Simulation summary

Formula & System & Method & net Bader charge of the reacting W atom at the saddle point [e] & net Bader charge of the reacting O atom at the saddle point [e] & net Bader charge of the reacting Ti atom at the saddle point [e] & net Bader charge of the reacting N atom at the saddle point [e] \\
\hline
W(110), with half a layer of O in threefold hollows (2×1) & reaction Ti(NMe2)4 → Ti(NMe2)3* + NMe2* (dissociative adsorption), 1.13 nm² cell & r2SCAN+rVV10 & 0.62 & -1.25 & 2.12 & -1.20 \\